Calculations on Zr11Sb18 in I-42d with r2SCAN yield a (ρλ)_max (worst transport axis) of 268 ×10⁻¹⁶ Ω m².
With r2SCAN, we obtain for Sr2Mg2Cu in C2/c a (ρλ)_max (worst transport axis) of 27.6 ×10⁻¹⁶ Ω m².
With r2SCAN, we obtain for ZnGa8Al2 in P4/mmm a (ρλ)_max (worst transport axis) of 9.74 ×10⁻¹⁶ Ω m².
Calculations on IrHf6Te2 in P-62m with r2SCAN yield a (ρλ)_max (worst transport axis) of 69.3 ×10⁻¹⁶ Ω m².
With r2SCAN, we obtain for GaZnPdSr in R3m a (ρλ)_max (worst transport axis) of 50.6 ×10⁻¹⁶ Ω m².
With r2SCAN, we obtain for PtPd6Ta2 in C2/m a (ρλ)_max (worst transport axis) of 24.4 ×10⁻¹⁶ Ω m².
Calculations on Pd8Sb2As in C2/m with r2SCAN yield a (ρλ)_max (worst transport axis) of 31.2 ×10⁻¹⁶ Ω m².
With r2SCAN, we obtain for CoVNb in Amm2 a (ρλ)_max (worst transport axis) of 25.8 ×10⁻¹⁶ Ω m².
Calculations on PtBa2Si3 in Fmmm with r2SCAN yield a (ρλ)_max (worst transport axis) of 69.9 ×10⁻¹⁶ Ω m².
Calculations on FeMnSc2Ge2C in Cm with r2SCAN yield a (ρλ)_max (worst transport axis) of 48.0 ×10⁻¹⁶ Ω m².
Calculations on PdBa6N2 in C2/m with r2SCAN+rVV10 yield a (ρλ)_max (worst transport axis) of 116 ×10⁻¹⁶ Ω m² and a spin polarisation of the current of 8 %.
Calculations on Hf4SrSe8 in R-3m with r2SCAN+rVV10 yield a (ρλ)_max (worst transport axis) of 245 ×10⁻¹⁶ Ω m².